DFT results

Task: estimate the r²SCAN+rVV10 result for sulvanite-type Cu3TaSe4 (P-43m).
Answer: density 6.45 g/cm³, energy above competing phases -68 meV/atom and cohesive energy 4.51 eV/atom

Q: What does r²SCAN+rVV10 give for K2Ac2Bi2O (I4/mmm)?
A: The density is 6.33 g/cm³, the energy above competing phases is 106 meV/atom and the cohesive energy is 3.95 eV/atom.

Q: What does DFT (r2SCAN) give for LiTaN2 (I41/amd)?
A: The density is 8.92 g/cm³, the energy above competing phases is -92 meV/atom and the cohesive energy is 6.05 eV/atom.

Task: estimate the r²SCAN+rVV10 result for Hg2GeO4 (C2/c).
Answer: density 8.71 g/cm³, energy above competing phases 50 meV/atom and cohesive energy 3.44 eV/atom

Q: What does DFT (r2SCAN) give for NaReN2 (P63/mmc)?
A: The density is 9.44 g/cm³, the energy above competing phases is -169 meV/atom and the cohesive energy is 5.04 eV/atom.

In the lab, HgF2 (Fm-3m) shows a cohesive energy of 2.25 eV per atom (heats of formation).
Q: What does DFT (r2SCAN) give for mercuric fluoride (Fm-3m)?
A: The density is 9.28 g/cm³, the energy above competing phases is -220 meV/atom and the cohesive energy is 2.35 eV/atom.

Q: What does DFT (r2SCAN) give for NpBi2 (Cmmm)?
A: The density is 11.82 g/cm³, the energy above competing phases is 20 meV/atom, the cohesive energy is 3.47 eV/atom and the states at Fermi level is 0.52 per eV per atom.

Task: estimate the DFT (r2SCAN) result for Mg2RhPd (Pmma).
Answer: density 7.07 g/cm³, energy above competing phases 6 meV/atom, cohesive energy 3.87 eV/atom and states at Fermi level 0.27 per eV per atom

Task: estimate the r²SCAN+U result for Sr3Fe2O5 (Immm).
Answer: density 5.18 g/cm³ and energy above competing phases 15 meV/atom

Q: What does DFT (r2SCAN) give for ScIr2Si2 (I4/mmm)?
A: The density is 10.33 g/cm³, the energy above competing phases is -4 meV/atom, the cohesive energy is 6.58 eV/atom and the states at Fermi level is 0.38 per eV per atom.

Task: estimate the DFT (r2SCAN) result for TaReO6 (R3).
Answer: density 7.12 g/cm³, energy above competing phases 17 meV/atom and cohesive energy 6.33 eV/atom

Q: What does DFT (r2SCAN) give for SrGaAsO (P63mc)?
A: The density is 4.97 g/cm³, the energy above competing phases is -87 meV/atom and the cohesive energy is 4.39 eV/atom.

Q: What does DFT (PBE) give for LaPtGe (I41md)?
A: The density is 9.64 g/cm³, the energy above competing phases is -84 meV/atom, the cohesive energy is 5.59 eV/atom and the states at Fermi level is 0.61 per eV per atom.

Experiment gives LuSi (Cmcm) a density of 8.461 g/cm³ (X-ray).
Q: What does DFT (PBE) give for lutetium monosilicide (I41/amd)?
A: The density is 8.41 g/cm³, the cohesive energy is 5.12 eV/atom and the states at Fermi level is 0.62 per eV per atom.

Task: estimate the DFT (r2SCAN) result for CaMg2F6 (P-31m).
Answer: density 3.02 g/cm³, energy above competing phases 24 meV/atom and cohesive energy 5.14 eV/atom

Task: estimate the DFT (r2SCAN) result for rosiaite-type lead metaantimonate.
Answer: density 6.85 g/cm³, energy above competing phases -82 meV/atom and cohesive energy 4.32 eV/atom

Q: What does DFT (r2SCAN) give for Ba2YPaO6 (P21/c)?
A: The density is 6.85 g/cm³ and the cohesive energy is 6.81 eV/atom.

Q: What does DFT (PBE) give for ZrNbN2 (R-3m)?
A: The density is 7.71 g/cm³, the energy above competing phases is 75 meV/atom, the cohesive energy is 7.29 eV/atom and the states at Fermi level is 0.37 per eV per atom.

Q: What does DFT (r2SCAN) give for Sm3Co2Ge4 (C2/m)?
A: The density is 8.04 g/cm³, the energy above competing phases is 27 meV/atom and the states at Fermi level is 0.46 per eV per atom.

Experiment gives RhSi (B20, P213) a density of 8.5 g/cm³ (X-ray density).
Task: estimate the DFT (r2SCAN) result for rhodium silicide (P63/mmc).
Answer: density 7.45 g/cm³, cohesive energy 5.71 eV/atom and states at Fermi level 0.341 per eV per atom

Task: estimate the DFT (r2SCAN) result for TlCuF3 (I4/mcm).
Answer: density 7.50 g/cm³, energy above competing phases -32 meV/atom and cohesive energy 3.63 eV/atom

Q: What does DFT (r2SCAN) give for CaAl2ThO6 (P21/m)?
A: The density is 6.67 g/cm³, the energy above competing phases is 28 meV/atom and the cohesive energy is 6.78 eV/atom.

Experimentally, Cd2P2O7 (P-1) has a density of 4.965 g/cm³.
Task: estimate the r²SCAN+D4 result for Cd2P2O7 (C2/m).
Answer: density 4.87 g/cm³

As measured, La2O3 (P-3m1) has a density of 6.51 g/cm³ (theoretical full density) and a cohesive energy of 6.98 eV per atom (atomization enthalpy at 298 K, from measured heats, thermochemical cycle).
Q: What does DFT (r2SCAN) give for hexagonal lanthanum oxide?
A: The density is 6.59 g/cm³, the energy above competing phases is -448 meV/atom and the cohesive energy is 6.96 eV/atom.

Q: What does DFT (r2SCAN) give for Zr3Sn8O22 (C2/m)?
A: The density is 6.52 g/cm³ and the cohesive energy is 5.51 eV/atom.

Task: estimate the r²SCAN+rVV10 result for NbMoO5Cl (P21/m).
Answer: density 4.35 g/cm³, energy above competing phases 35 meV/atom and cohesive energy 5.83 eV/atom

Task: estimate the DFT (r2SCAN) result for Zr2Ti5N8 (P-1).
Answer: density 5.51 g/cm³, cohesive energy 6.71 eV/atom and states at Fermi level 0.28 per eV per atom

Task: estimate the r²SCAN+rVV10 result for Sr2PBr (R-3m).
Answer: density 3.79 g/cm³, energy above competing phases -57 meV/atom and cohesive energy 4.06 eV/atom

Q: What does DFT (PBE) give for YPt2 (Fd-3m)?
A: The density is 13.97 g/cm³, the energy above competing phases is -3 meV/atom, the cohesive energy is 6.18 eV/atom and the states at Fermi level is 0.54 per eV per atom.

Q: What does DFT (r2SCAN) give for V3AsN (Cmcm)?
A: The density is 6.62 g/cm³, the energy above competing phases is 61 meV/atom, the cohesive energy is 5.19 eV/atom and the states at Fermi level is 0.60 per eV per atom.

Q: What does r²SCAN+rVV10 give for TiBrCl (P-3m1)?
A: The density is 4.19 g/cm³, the energy above competing phases is 46 meV/atom and the cohesive energy is 4.15 eV/atom.

Q: What does DFT (r2SCAN) give for Li4Cr2O5 (C2/m)?
A: The density is 3.79 g/cm³, the energy above competing phases is 26 meV/atom and the cohesive energy is 4.78 eV/atom.